First-principles data

| formula | case | method | remark | calculated mean energy of the minority-spin Ga p level in the gap (above the valence band edge) [eV] | calculated bottom of the minority-spin Ga p level in the gap (above the valence band edge) [eV] | calculated top of the minority-spin Ga p level in the gap (above the valence band edge) [eV] | filling of the minority-spin Ga p level in the gap [%] | share on Ga of the minority-spin Ga p level in the gap [%] |
|---|---|---|---|---|---|---|---|---|
| 3C polytype of SiC (F-43m) with gallium substituting for 6.25% of the carbon at a dopant density of 3.0×10²¹ cm⁻³ | regularly spaced neutral dopants, constrained to the pristine r2SCAN cell, no SO coupling | LAK on r²SCAN geometries | not checked against measurements; its carriers are neither clearly free nor bound; the valence band edge is ill-defined | 1.04 | 0.64 | 1.45 | 76 | 31 |